DFT results

Li2AuGa (F-43m)
functional: MACE-MPA-0 (machine-learned potential)
remark: without LO-TO splitting
top optical phonon: 372 cm-1

silver lanthanum oxide AgLaO2 (R-3m, no. 166)
functional: SevenNet-0+D3(BJ) (machine-learned potential)
remark: without LO-TO splitting
top optical phonon: 397 cm-1